First-principles data

In7GaP7Sb (space group Cm), neutral P interstitial, 32-atom cell, from the pure elements; PBEsol; energy of formation 2.20 eV
hexagonal Ca2AuCuP2 (space group P-6m2, No. 187), neutral P vacancy defect (Vac_P) (next to 3 Cu), 24-atom cell, from the pure elements; PET-OMAD-S (machine-learned potential); energy of formation 3.70 eV
Ti2IrPtCu2Al2 (space group P-4m2), neutral Cu vacancy (site 1 of 2), 32-atom cell, from the pure elements; r2SCAN+SOC (remark: doubtful: it includes the strain energy of another functional's geometry); energy of formation 0.17 eV
beta-Ta2N, P-on-N substitution (P_N) (site 2 of 2), 1 in 9; PET-OMAD-S (machine-learned potential); substitution energy E_sub 3.09 eV